Simulation summary

Task: estimate the HSE06 result for Pb2SnS2Te (P-3m1).
Answer: lattice constant a 4.308 Å, c lattice constant 10.56 Å, crystal density 7.090 g/cm^3, average nearest-neighbor distance 3.008 Å and minimum distance between any two atoms 2.949 Å

Q: What does r²SCAN give for Si$_{Al}$ (site 4 of 4) in Al$_9$NbTa$_2$ (I4/mmm) (substituted fraction x = 1/36)?
A: The lattice constant a is 3.828 Å, the c lattice constant is 25.59 Å, the mean dopant–neighbour distance over the 12 closest atoms is 2.804 Å and the change in average atomic volume is -0.353 %.

Q: What does r²SCAN give for Hf$_{V}$ in MoRuVW (F$\bar{4}$3m) (substituted fraction x = 1/8)?
A: The lattice constant a is 6.186 Å, the mean dopant–neighbour distance over the 8 closest atoms is 2.729 Å and the change in average atomic volume is 1.439 %.

Task: estimate the r²SCAN result for Pt substituting for Ca in CaGe2O5 (P-1) (1 in 4).
Answer: lattice constant a 5.360 Å, unit cell dimension b 5.518 Å, c lattice constant 6.983 Å, mean dopant–neighbour distance over the 8 closest atoms 2.507 Å and change in average atomic volume -0.874 %

Task: estimate the r²SCAN result for YCo2Ge2 (P4/nmm).
Answer: lattice constant a 4.004 Å, c lattice constant 9.639 Å, crystal density 7.564 g/cm^3, average nearest-neighbor distance 2.485 Å and minimum distance between any two atoms 2.326 Å

Task: estimate the r²SCAN result for Hg substituting for Ag in MgAg2SiSSe3 (Cm) (1 in 8).
Answer: lattice constant a 7.989 Å, unit cell dimension b 8.091 Å, c lattice constant 7.171 Å and change in average atomic volume 0.924 %

Task: estimate the r²SCAN result for Ti7Nb3Ga3Sb3 (P-62m).
Answer: lattice constant a 7.843 Å and c lattice constant 5.284 Å

Task: estimate the r²SCAN result for Ag substituting for Zn in MgHgZn2Se4 (I-42m) (1 in 8).
Answer: lattice constant a 5.814 Å, c lattice constant 12.01 Å, mean dopant–neighbour distance over the 4 closest atoms 2.603 Å and change in average atomic volume 0.864 %

Q: What does r²SCAN give for a 2D form of zinc indium selenide (ZnIn$_2$Se$_4$)?
A: The lattice constant a is 4.057 Å and the thickness d from the bottommost to the topmost atom is 10.02 Å.

Q: What does r²SCAN give for Cd$_{Li}$ in AsCuLi$_2$ (P$\bar{3}$m1) (substituted fraction x = 1/36)?
A: The lattice constant a is 4.165 Å, the c lattice constant is 7.933 Å, the mean dopant–neighbour distance over the 11 closest atoms is 2.799 Å and the change in average atomic volume is 0.639 %.

Q: What does HSE06 give for MgCd2S2Te (P3m1)?
A: The lattice constant a is 4.265 Å, the c lattice constant is 10.55 Å, the crystal density is 4.404 g/cm^3, the average nearest-neighbor distance is 2.581 Å and the minimum distance between any two atoms is 2.539 Å.

Q: What does HSE06+D3 give for ZnB2C8N8 (P-3m1)?
A: The lattice constant a is 7.496 Å, the c lattice constant is 5.978 Å, the crystal density is 1.685 g/cm^3, the average nearest-neighbor distance is 1.246 Å and the mean layer spacing is 5.978 Å.

Q: What does r2SCAN+rVV10 give for InSiTe$_3$ (P$\bar{3}$1m)?
A: The lattice constant a is 7.076 Å and the c lattice constant is 7.212 Å.

Task: estimate the GGA-PBEsol result for Mn$_{Cu}$ in AlCuPt$_2$ (P4/mmm) (substituted fraction x = 1/8).
Answer: lattice constant a 3.947 Å, c lattice constant 3.513 Å, mean dopant–neighbour distance over the 12 closest atoms 2.705 Å and change in average atomic volume 0.540 %

Q: What does r²SCAN give for Na$_{Ba}$ in cubic perovskite BaMoO$_3$ (Pm$\bar{3}$m) (x_Na = 25%)?
A: The lattice constant a is 3.999 Å, the mean dopant–neighbour distance over the 12 closest atoms is 2.827 Å and the change in average atomic volume is -2.900 %.

Q: What does r²SCAN give for Pt$_{Rh}$ (next to 10 Co and 2 Rh) in Co$_7$Rh$_3$ (Cm) (substituted fraction x = 1/9)?
A: The lattice constant a is 4.470 Å, the unit cell dimension b is 12.97 Å, the c lattice constant is 4.106 Å, the mean dopant–neighbour distance over the 12 closest atoms is 2.579 Å and the change in average atomic volume is 0.415 %.